Simulation summary

DFT (r2SCAN) run on Cd4Be3Si3O12S (No. 218), at 600 K finished: κ_lat = 3.5 W m-1 K-1, lattice thermal conductivity κ_pure of isotopically pure material = 3.5 W m-1 K-1, lattice thermal conductivity including grain-boundary scattering (100 nm grains) = 2.3 W m-1 K-1, phonon thermal diffusivity = 1.3 mm²/s, CV = 2.75 MJ/(m³ K), specific-heat-weighted anharmonic phonon linewidth in percent of frequency = 2.9
r²SCAN+rVV10 run on Ag2GaAlTe4 (No. 82), at 300 K finished: κ_lat = 1.6 W m-1 K-1, lattice thermal conductivity κ_pure of isotopically pure material = 1.6 W m-1 K-1, lattice thermal conductivity including grain-boundary scattering (100 nm grains) = 0.96 W m-1 K-1, phonon thermal diffusivity = 1.2 mm²/s, CV = 1.31 MJ/(m³ K), specific-heat-weighted anharmonic phonon linewidth in percent of frequency = 2.9